{"compound": "tetragonal Ni2CuAl", "space_group": "I-4m2", "method": "DFT (PBEsol)", "cell volume per atom [Å3/atom]": 11.3}
{"compound": "TiCu5", "space_group": "F-43m", "method": "DFT-LDA", "cell volume per atom [Å3/atom]": 12.0}
{"compound": "monoclinic Bi2In2Sb2Se9", "space_group": "C2/m", "method": "r2SCAN+D3(BJ)", "cell volume per atom [Å3/atom]": 27.3}
{"compound": "trigonal Sr5Ta2Sb2O15", "space_group": "P3m1", "method": "MACE-MPA-0 (machine-learned potential)", "cell volume per atom [Å3/atom]": 13.9}
{"compound": "Hf2V3Mo2", "space_group": "C2/m", "method": "PET-MAD-S 1.6 (machine-learned potential)", "cell volume per atom [Å3/atom]": 16.3}
{"compound": "In2TiFCl4", "space_group": "P4/mmm", "method": "MACE-MPA-0 (machine-learned potential)", "cell volume per atom [Å3/atom]": 26.8}
{"compound": "monoclinic Cr2AsPS8", "space_group": "Cm", "method": "r2SCAN+rVV10", "cell volume per atom [Å3/atom]": 20.6}
{"compound": "monoclinic Ba2CaLaTe4", "space_group": "P2/m", "method": "HSE12s", "cell volume per atom [Å3/atom]": 37.8}